compound  space group  system  measured  theory  remark  result
MnNi₅Ga₆  No. 71  (001) plane strained biaxially by +2%  -  HSE06  not the ground state; doubtful: it relaxed to a cell whose proportions differ from the given one's by over 8%  average volume per atom 13 A^3/atom
BaEuCu₂Se₂F₂  No. 99  (001) plane strained biaxially by +1%  -  PBEsol  -  computed E_g 0.0 eV
Rb2NbBr6  Fm-3m  -  -  AM05  -  enthalpy of formation -1.5 eV per atom
fcc Ar  No. 225  -  band gap = 14.19 eV (fcc)  HLE16  -  computed lowest direct bandgap 11.31 eV
CdMgO2  I-42d  -  -  SevenNet-0 (machine-learned potential)  -  average volume per atom 14 A^3/atom
BaSrZnP₂  No. 36  -  -  LDA  -  computed lowest direct bandgap 0.782 eV
Ni7Ge  P-6m2  -  -  HISS  doubtful: the cell isn't fully relaxed  density of states within about 0.2 eV of the Fermi energy 0.232 states/eV per atom; spin polarization ratio near the Fermi energy -21.49 %; largest atomic spin magnetic moment 0.995 Bohr magnetons
Sc₅BiSiSe₃S₂  No. 8  -  -  PET-OMat-S (machine-learned potential)  -  VRH shear modulus G 26.42 GPa; isotropic Young's modulus in the Voigt–Reuss–Hill (VRH) scheme 69.34 GPa; Poisson's ratio (Hill) 0.312; polycrystalline longitudinal sound velocity 4.462 km/s; v_t (polycrystal) 2.332 km/s; elastic-constant Debye temperature T_D 278.3 K